{"compound": "K2PtTe3O12", "space_group": "R-3m", "method": "r2SCAN shifted to the HSE06 gap", "refractive index at 589 nm (across c)": 2.01, "refractive index at 589 nm (along c)": 2.07}
{"compound": "Bi2NiGaO6", "space_group": "R3", "method": "r2SCAN+U shifted to the HSE06 gap", "refractive index at 589 nm (across c)": 2.58, "refractive index at 589 nm (along c)": 2.36}
{"compound": "Th3PN3", "space_group": "R-3", "method": "r2SCAN shifted to the HSE06 gap", "refractive index at 589 nm (across c)": 3.02, "refractive index at 589 nm (along c)": 3.17}
{"compound": "Ag3WO3F3", "space_group": "R3", "method": "r2SCAN shifted to the HSE06 gap", "refractive index at 589 nm (across c)": 2.10, "refractive index at 589 nm (along c)": 1.90}
{"compound": "Na2Mn2Cl3F3", "space_group": "R32", "method": "r2SCAN+U shifted to the HSE06 gap", "refractive index at 589 nm (across c)": 1.65, "refractive index at 589 nm (along c)": 1.63}
{"compound": "Bi6CoO8(SO4)2", "space_group": "C2", "method": "r2SCAN+U shifted to the HSE06 gap", "refractive index at 589 nm (at 7° from a)": 2.07, "refractive index at 589 nm (along b)": 2.13, "refractive index at 589 nm (nearly perpendicular to the ab plane)": 2.18}
{"compound": "Ca2Bi2O2Se3", "space_group": "C2/m", "method": "r2SCAN shifted to the HSE06 gap", "refractive index at 589 nm (at 8° from c)": 2.59, "refractive index at 589 nm (along b)": 4.60, "refractive index at 589 nm (nearly perpendicular to the bc plane)": 4.68}
{"compound": "PmCuMgSe3", "space_group": "P21/m", "method": "r2SCAN shifted to the HSE06 gap", "refractive index at 589 nm (at 31° from a)": 2.89, "refractive index at 589 nm (along b)": 3.04, "refractive index at 589 nm (at 18° from c)": 3.09}
{"compound": "1T-Li2MnO2", "method": "r2SCAN+U shifted to the HSE06 gap", "refractive index at 589 nm (across c)": 1.85, "refractive index at 589 nm (along c)": 1.86}
{"compound": "NaSr2LaTi4O12", "space_group": "P-42m", "method": "r2SCAN shifted to the HSE06 gap", "refractive index at 589 nm (across c)": 2.33, "refractive index at 589 nm (along c)": 2.34}
{"compound": "CsKIn2I8", "space_group": "R-3", "method": "r2SCAN+rVV10 shifted to the HSE06 gap", "refractive index at 589 nm (across c)": 2.05, "refractive index at 589 nm (along c)": 2.01}
{"compound": "AgCrSnSe2S2", "space_group": "Imm2", "method": "r2SCAN shifted to the HSE06 gap", "refractive index at 589 nm (along a)": 3.58, "refractive index at 589 nm (along b)": 3.76, "refractive index at 589 nm (along c)": 3.72}
{"compound": "PbTe", "space_group": "Cm", "method": "r2SCAN shifted to the HSE06 gap with spin–orbit coupling", "refractive index at 589 nm (along b)": 4.60, "refractive index at 589 nm (at 31° from a)": 4.67, "refractive index at 589 nm (at 58° from c)": 5.04, "experimental value": "PbTe (Fm-3m): refractive index 5.5 (infrared)"}
{"compound": "KAgBe2F6", "space_group": "C2/c", "method": "r2SCAN shifted to the HSE06 gap", "refractive index at 589 nm (along a)": 1.44, "refractive index at 589 nm (along b)": 1.45, "refractive index at 589 nm (along c)": 1.46}
{"compound": "CuOs2F12", "space_group": "P-1", "method": "r2SCAN+rVV10 shifted to the HSE06 gap", "refractive index at 589 nm (at 26° from a)": 1.73, "refractive index at 589 nm (at 38° from c)": 1.79, "refractive index at 589 nm (at 42° from b)": 1.83}
{"compound": "Mn3Fe(PO4)4", "space_group": "Pm", "method": "r2SCAN+U shifted to the HSE06 gap", "refractive index at 589 nm (at 13° from a)": 1.86, "refractive index at 589 nm (along b)": 1.98, "refractive index at 589 nm (at 14° from c)": 1.99}
{"compound": "serrabrancaite (MnPO4·H2O)", "method": "r2SCAN+U shifted to the HSE06 gap", "refractive index at 589 nm (at 55° from c)": 1.68, "refractive index at 589 nm (along b)": 1.81, "refractive index at 589 nm (at 33° from a)": 1.87}
{"compound": "C6H16Br6N4O4Re", "space_group": "P-1", "method": "r2SCAN+rVV10 shifted to the HSE06 gap", "refractive index at 589 nm (at 64° from c)": 1.81, "refractive index at 589 nm (at 30° from c)": 1.95, "refractive index at 589 nm (at 32° from b)": 2.10}
{"compound": "K2LaPuO4", "space_group": "P2/m", "method": "r2SCAN shifted to the HSE06 gap", "refractive index at 589 nm (nearly perpendicular to the ab plane)": 1.85, "refractive index at 589 nm (along b)": 2.02, "refractive index at 589 nm (at 6° from a)": 2.05}
{"compound": "protoenstatite (MgSiO3)", "method": "r2SCAN shifted to the HSE06 gap", "refractive index at 589 nm (along a)": 1.63, "refractive index at 589 nm (along b)": 1.62, "refractive index at 589 nm (along c)": 1.62, "experimental value": "MgSiO3 (clinoenstatite, P21/c): refractive index 1.66 (at 589 nm); MgSiO3 (enstatite): refractive index 1.66 (at 589 nm, single listed value)"}
{"compound": "SrPbHgO2Cl2", "space_group": "Cm", "method": "r2SCAN shifted to the HSE06 gap", "refractive index at 589 nm (nearly perpendicular to the ab plane)": 2.04, "refractive index at 589 nm (along b)": 2.05, "refractive index at 589 nm (at 3° from a)": 2.10}
{"compound": "Na3La2PrTe6", "space_group": "C2/m", "method": "r2SCAN+rVV10 shifted to the HSE06 gap", "refractive index at 589 nm (perpendicular to the ab plane)": 2.80, "refractive index at 589 nm (along b)": 3.03, "refractive index at 589 nm (along a)": 3.03}
{"compound": "K2BaSbH", "space_group": "P4/mmm", "method": "r2SCAN+rVV10 shifted to the HSE06 gap", "refractive index at 589 nm (across c)": 3.05, "refractive index at 589 nm (along c)": 2.73}
{"compound": "NaCu2AmF8", "space_group": "I422", "method": "r2SCAN shifted to the HSE06 gap", "refractive index at 589 nm (across c)": 1.64, "refractive index at 589 nm (along c)": 1.76}
{"compound": "SrAlOsO6", "space_group": "P312", "method": "r2SCAN shifted to the HSE06 gap", "refractive index at 589 nm (across c)": 2.21, "refractive index at 589 nm (along c)": 2.45}
{"compound": "CuF", "space_group": "I41/amd", "method": "r2SCAN shifted to the HSE06 gap", "refractive index at 589 nm (across c)": 2.22, "refractive index at 589 nm (along c)": 2.21}
{"compound": "C2H12F6N6Zr", "space_group": "P-1", "method": "r2SCAN+rVV10 shifted to the HSE06 gap", "refractive index at 589 nm (at 59° from a)": 1.46, "refractive index at 589 nm (at 35° from b)": 1.60, "refractive index at 589 nm (at 33° from c)": 1.61}
{"compound": "Rb2OsCl4F2", "space_group": "I4/mmm", "method": "r2SCAN+rVV10 shifted to the HSE06 gap", "refractive index at 589 nm (across c)": 1.81, "refractive index at 589 nm (along c)": 1.69}
{"compound": "CsSnI3", "space_group": "Pnma", "method": "r2SCAN shifted to the HSE06 gap with spin–orbit coupling", "refractive index at 589 nm (along a)": 3.26, "refractive index at 589 nm (along b)": 3.11, "refractive index at 589 nm (along c)": 3.08}
{"compound": "C12H18Cu4I4N4", "space_group": "P-1", "method": "r2SCAN+rVV10 shifted to the HSE06 gap", "refractive index at 589 nm (at 38° from c)": 1.92, "refractive index at 589 nm (at 39° from a)": 2.03, "refractive index at 589 nm (at 54° from c)": 2.08}
{"compound": "K2Na2US4", "space_group": "C2/m", "method": "r2SCAN+rVV10 shifted to the HSE06 gap", "refractive index at 589 nm (at 25° from a)": 1.88, "refractive index at 589 nm (at 20° from b)": 1.99, "refractive index at 589 nm (at 64° from c)": 2.00}
{"compound": "PN4H8At", "space_group": "P4/nbm", "method": "r2SCAN shifted to the HSE06 gap with spin–orbit coupling", "refractive index at 589 nm (across c)": 1.80, "refractive index at 589 nm (along c)": 1.72}